Calculated properties

uncovered (110) face of tungsten, N atom (bonded to 2 H and C, and to W of the surface) of intact adsorbed BuNH2, adsorbed at a surface density of 0.88 × 10¹⁴ per cm² by PBEsol ΔSCF on r2SCAN+rVV10 geometries (remark: not checked against measurements) => core-level N 1s binding-energy shift (relative to N bonded to 2 H and C in gaseous BuNH2, after adding the adsorbate-free surface's work function) 0.14 eV
the gas-phase dissociative electron attachment e⁻ + MgCpPh → MgCp⁻ + Ph by ωB97M-V//ωB97X-D3(BJ) (remark: not checked against measurements) => thermochemical threshold at 0 K 2.22 eV